Computed values

gallium on the silicon site near the interface of Si<sub>3</sub>N<sub>4</sub> on polar-face Al<sub>0.25</sub>Ga<sub>0.75</sub>N, amorphous Si<sub>3</sub>N<sub>4</sub> on Al<sub>0.25</sub>Ga<sub>0.75</sub>N(0001) (metal polarity), interface 1, 4.0 Å into the Si<sub>3</sub>N<sub>4</sub>, N coordination 4 by HISS (remark: one site in one model; a metastable level in HSE06; the same calculation in HSE06 missed its lab check) → 0/-1 trap level above the Al<sub>0.25</sub>Ga<sub>0.75</sub>N valence band edge 1.24 eV
interstitial O near the interface of SiO<sub>2</sub> with Al<sub>0.25</sub>Ga<sub>0.75</sub>N of either polarity, 2.4 Å into the Al0.25Ga0.75N from interface 2, the N face, (000-1), of Al0.25Ga0.75N against SiO2, bonded to 2 Al + 2 Ga at charge +2, bonded to 2 Al + 1 Ga at charge -2 by HSE06 (remark: one site in one model; a metastable level; includes a wider rearrangement of the stack; not converged with the cell's size; an unsure charge correction; this method missed its lab check) → -1/-2 trap level above the Al<sub>0.25</sub>Ga<sub>0.75</sub>N valence band edge 1.93 eV, E<sub>C</sub> − E<sub>t</sub> (-1/-2, Al<sub>0.25</sub>Ga<sub>0.75</sub>N) 1.79 eV, (-1/-2) charge transition level above the a-SiO<sub>2</sub> VBM 2.84 eV, E<sub>C</sub> − E<sub>t</sub> (-1/-2, a-SiO<sub>2</sub>) 4.63 eV
interstitial O near the interface of Al2O3 on Al0.25Ga0.75N(0001), 0.9 Å into the amorphous Al2O3 from interface 1, the Ga face, (0001), of Al0.25Ga0.75N against Al2O3, bonded to 3 Al at charge +1, bonded to 3 Al at charge -2 by HSE06 (remark: one site in one model; a metastable level; this method missed its lab check) → -1/-2 trap level above the Al<sub>0.25</sub>Ga<sub>0.75</sub>N valence band edge 1.47 eV, E<sub>C</sub> − E<sub>t</sub> (-1/-2, Al<sub>0.25</sub>Ga<sub>0.75</sub>N) 2.24 eV, (-1/-2) charge transition level above the a-Al<sub>2</sub>O<sub>3</sub> VBM 1.77 eV, E<sub>C</sub> − E<sub>t</sub> (-1/-2, a-Al<sub>2</sub>O<sub>3</sub>) 3.67 eV